Calculated properties

FeNiSbI in P3m1; DFT (PBE); total magnetic moment per atom: 0.3 Bohr magnetons per atom